{"compound": "migration of Mg along a Σ3 [1-10](112) symmetric tilt grain boundary in fcc-Rh", "method": "r2SCAN", "remark": "this method missed its lab check", "relative energy of substitutional Mg, referenced to the most stable Mg state there [eV]": 0.00, "substitutional magnesium–rhodium vacancy pair energy relative to the most stable magnesium state there [eV]": 1.13, "relative stability of the Mg interstitial/interstitialcy (energy above the lowest-energy Mg state there) [eV]": 2.55}